bare Rh(111), bis(ethylcyclopentadienyl)ruthenium adsorbed on a full inhibitor layer of aniline (bound by aniline → C6H6N* + ½ H2; 3.0 per nm²), less one molecule per cell,, 0.99 nm² cell by r2SCAN+rVV10 (remark: r2SCAN+rVV10's magnetism here may be an artefact) → shortest H–Rh distance between the molecule and the surface (H in the molecule, Rh in the surface) 2.30 Å, h(Ru) of the precursor above the uppermost heavy atom of the unperturbed layer 2.7 Å, Bader net charge of the adsorbate 0.00 e